First-principles data

double perovskite Ca2ZnWO6 by LDA (remark: doubtful) -> effective mass of electrons 1.25 mₑ
Sr6N2BiSb [Fm-3m, #225] by PBEsol (remark: doubtful: the gap is so narrow that the bands may be inverted) -> effective mass of electrons 0.18 mₑ
HfSn2S5Se [Cm, #8], two-dimensional (2D) nanosheet, 1 layer thick by r2SCAN+D3(BJ) -> effective mass of electrons 0.59 mₑ
Al5P3As2 [R3m] by PBEsol -> effective mass of electrons 0.31 mₑ